First-principles data

AgHfGe2O7 (C2) by HSE => calculated band gap 2.08 eV
cesium thallium cadmium bromide Cs₃Tl₃CdBr₈ (R3̄m, no. 166) by HSE => calculated band gap 4.04 eV
intermetallic V₅Ru₂Rh (I4/mmm, no. 139) by r²SCAN => calculated band gap 0.00 eV
intermetallic Sc₂Ir₃Al₉ (Cmcm, no. 63) by r²SCAN => calculated band gap 0.00 eV
platinum selenide PtSe₄ (P2₁/c, no. 14) by HSE => calculated band gap 0.00 eV
calcium aluminum molybdenum oxide Ca₂AlMoO₆ (P2₁/c, no. 14) by HSE => calculated band gap 1.55 eV
V₂Te₃Se (C2/m, no. 12) by HSE => calculated band gap 0.00 eV
thallium cerium nickel fluoride TlCeNiF₆ (P3̄1c, no. 163) by HSE => calculated band gap 4.11 eV
Pb(BF₄)₂ (C2/m, no. 12) by HSE => calculated band gap 7.54 eV
sodium lithium cerium oxide Na₃LiCe₂O₆ (C2/m, no. 12) by HSE => calculated band gap 4.32 eV
lanthanum gold zinc germanide LaAuZn₂Ge (Imm2, no. 44) by r²SCAN => calculated band gap 0.00 eV
ZnFeSiO4 (Cmcm) by HSE => calculated band gap 2.44 eV
indium protactinium bromide InPaBr₆ (C2/m, no. 12) by HSE => calculated band gap 2.41 eV
SrCu2SnSe4 (I222) by HSE => calculated band gap 1.08 eV
Sc4SeS3 (Pm-3m) by HSE => calculated band gap 0.00 eV
Tl2TbErSe4 (P2/m) by r²SCAN+rVV10 (remark: 4f levels left out) => calculated band gap 1.40 eV